At the r²SCAN ΔSCF on r²SCAN+rVV10 geometries level, a surface Sn atom (bonded to 5 O; 1.6 Å below the surface's top heavy atom; one of 6 alike) of pristine rutile SnO2(110) (remark: its lab check passed, but had no case like this) shows an initial-state part of BE(Sn 3d5/2) − BE(substrate Sn 3d5/2) of 0.78 eV.